Calculated properties

Compound & Case & Theory & Remark & Transition-state destabilization relative to the clean surface, both energies referenced to the gas (positive = less stable) [eV] \\
\hline
dissociation of Ni(PF3)4* into Ni(PF3)3* and PF3* on the Ni/Si-terminated NiSi(111) surface precovered with 2.6 Si atoms per nm² & 1.54 nm² cell & rev-vdW-DF2 & this method missed its lab check on clean surfaces' barriers; the clean surface was searched harder than the layer; it binds differently on the clean surface & 0.05 \\
reaction Ru(hfac)2(CO)2* + O* → Ru(CF3C(O)CC(CF3)O)(hfac)(CO)2* + OH* on Ru(0001) precovered with 5.0 O per nm² & 1.59 nm² cell, hfac: hexafluoroacetylacetonate & r²SCAN+rVV10//rev-vdW-DF2 & the same calculation in rev-vdW-DF2 missed its lab check on clean surfaces' barriers; the clean surface's cell may differ in width & 1.33 \\
ScBr3(ad) → ScBr2(ad) + Br(ad) on Al/Sc-terminated Al3Sc(111) precovered with CH3 at 8.6 × 10¹⁴ cm⁻² & 1.16 nm² cell & RPBE//rev-vdW-DF2 & the barrier may be too high, as the path starts above the reactants' lowest state; the saddle has no imaginary mode on a rigid slab; it binds differently on the clean surface & 3.11 \\
reaction Ir(acac)(CO)2* + O* → Ir(CO)2* + CH3C(O)2CHC(CH3)O* on Ir(111) precovered with 5.0 O per nm² & 1.61 nm² cell, acac: acetylacetonate & r²SCAN+rVV10//rev-vdW-DF2 & the same calculation in rev-vdW-DF2 missed its lab check on clean surfaces' barriers; the barrier may be too high, as the path starts above the reactants' lowest state; the clean surface's value is doubtful; only an estimate, as no saddle converged; the clean surface's cell may differ in width; it binds differently on the clean surface & 0.48 \\